Within DFT-r2SCAN, BaAuIn [P-62m] is found to have an ε″ (interband, 0.5 eV) of 59, an ε″ (interband, 0.75 eV) of 47, an ε″ (interband, 1 eV) of 29, an ε″ (interband, 1.25 eV) of 25, an ε″ (interband, 1.5 eV) of 23 and an ε″ (interband, 2 eV) of 13. Ba3In2Ge4 [C2/m] was studied in DFT-r2SCAN, where its ε″ (interband, 3 eV) equals 14 and its ε″ (interband, 5 eV) equals 7.6. ordered CaGa0.8Al0.2 [P4/mmm] was studied in DFT-r2SCAN, where its ε″ (interband, 3 eV) equals 9.1 and its ε″ (interband, 5 eV) equals 4.1. BaCuSn2Se4 [Cmcm] was studied in r2SCAN+rVV10, where its ε″ (interband, 3 eV) equals 19 and its ε″ (interband, 5 eV) equals 9.7. Within r2SCAN+rVV10, ZrTa2Se6 [C2/m] is found to have an ε″ (interband, 0.5 eV) of 6.3, an ε″ (interband, 0.75 eV) of 4.4, an ε″ (interband, 1 eV) of 9.8, an ε″ (interband, 1.25 eV) of 12, an ε″ (interband, 1.5 eV) of 13 and an ε″ (interband, 2 eV) of 7.3. Within DFT-r2SCAN, Mg2PdAl6 [P-3m1] is found to have an ε″ (interband, 3 eV) of 15 and an ε″ (interband, 5 eV) of 4.0. CoNiCuAl [F-43m] was studied in DFT-r2SCAN, where its ε″ (interband, 3 eV) equals 7.4 and its ε″ (interband, 5 eV) equals 7.9. L12-ordered CoNi3 was studied in DFT-r2SCAN, where its ε″ (interband, 0.5 eV) equals 57, its ε″ (interband, 0.75 eV) equals 47, its ε″ (interband, 1 eV) equals 36, its ε″ (interband, 1.25 eV) equals 30, its ε″ (interband, 1.5 eV) equals 31 and its ε″ (interband, 2 eV) equals 21. Y3CuGa3Sn2 [P-62m] was studied in DFT-r2SCAN, where its ε″ (interband, 3 eV) equals 16 and its ε″ (interband, 5 eV) equals 6.4. MgTiRuRh [F-43m] was studied in DFT-r2SCAN, where its ε″ (interband, 3 eV) equals 23 and its ε″ (interband, 5 eV) equals 9.3. Within DFT-r2SCAN, PtAu2Ga2Sn2 [C2/m] is found to have an ε″ (interband, 0.5 eV) of 79, an ε″ (interband, 0.75 eV) of 62, an ε″ (interband, 1 eV) of 44, an ε″ (interband, 1.25 eV) of 36, an ε″ (interband, 1.5 eV) of 28 and an ε″ (interband, 2 eV) of 21. Hf2Pd3Cu3 [R32] was studied in DFT-r2SCAN, where its ε″ (interband, 3 eV) equals 17 and its ε″ (interband, 5 eV) equals 12. Within DFT-r2SCAN, CeZnGeO [P4/nmm] is found to have an ε″ (interband, 0.5 eV) of 41, an ε″ (interband, 0.75 eV) of 59, an ε″ (interband, 1 eV) of 32, an ε″ (interband, 1.25 eV) of 25, an ε″ (interband, 1.5 eV) of 22 and an ε″ (interband, 2 eV) of 13. Sc3PtN [Pm-3m] was studied in DFT-r2SCAN, where its ε″ (interband, 3 eV) equals 12 and its ε″ (interband, 5 eV) equals 7.3. Within DFT-r2SCAN, Sc3P2S [Immm] is found to have an ε″ (interband, 3 eV) of 9.3 and an ε″ (interband, 5 eV) of 8.1. SrPd9Ge3 [C2/m] was studied in DFT-r2SCAN, where its ε″ (interband, 0.5 eV) equals 79, its ε″ (interband, 0.75 eV) equals 49, its ε″ (interband, 1 eV) equals 39, its ε″ (interband, 1.25 eV) equals 34, its ε″ (interband, 1.5 eV) equals 26 and its ε″ (interband, 2 eV) equals 19.